Simulation summary

(110) GaRh2Ta surface (P4/mmm), thickness t = 4.1 Å by vdW-DF2 => E_vac − E_F 4.68 eV